Compound  Symmetry  Case  Method  Remark  Substitution energy E_sub [eV]
KLaRu₂O₆  Amm2, orthorhombic  ruthenium-site antimony, 1 in 6  PBE  doubtful: it includes the strain energy of another functional's geometry  -1.23
hafnium titanate  I4̄m2, tetragonal  titanium-site niobium, 1 in 5  r2SCAN+D3(BJ)  -  1.50
InCu₃O₂  R3̄m, rhombohedral  oxygen-site nitrogen, 1 in 8  PBEsol  -  2.38
orthorhombic silicon(IV) sulfide  Ibam, orthorhombic  sulfur-site oxygen, 1 in 24  PBE+D3  doubtful: it includes the strain energy of another functional's geometry  -2.08
Sc₄AlN₅  R3̄m, rhombohedral  nitrogen-site carbon (site 3 of 3), 1 in 20  SevenNet-0 (machine-learned potential)  -  3.56
LiC  Immm  N substituting for C, 1 in 16  r2SCAN  -  -0.37
Ba₂CuO₂Cl  R3̄m, rhombohedral  copper-site zinc, 1 in 4  PBE  doubtful: it includes the strain energy of another functional's geometry  0.97
tungsten monophosphide  P6̄m2, hexagonal  phosphorus-site oxygen, 1 in 18  PBEsol  -  0.48